Calculated properties

DFT (r2SCAN) predicts that IrMgLiO₄ [Imma, #74] has an EFG asymmetry parameter η at the Li site of 0.04. r2SCAN with HSE06 band edges predicts that gadolinium replacing zirconium in ordered Hf₀.₅Zr₀.₅O₂ [P1̄, #2] (under the most favorable growth conditions for the defect) has a defect formation energy with E_F halfway between the VBM and CBM of 0.16 eV.